Task: estimate the DD-RSH-CAM result for the Si interstitial (Si(i)) in ordered AlSb0.75As0.25 in P-43m (atomically ordered alloy).
Answer: distance from the Si atom to its nearest neighbour, Al (charge -2) 2.37 Å

Task: estimate the DD-RSH-CAM result for Si on As's site in Al2SbAs in P-4m2 (an ordered alloy).
Answer: distance from the Si atom to its nearest neighbour, Al (charge 0) 2.43 Å and displacement of the Si atom from the lattice site (charge 0) 0.02 Å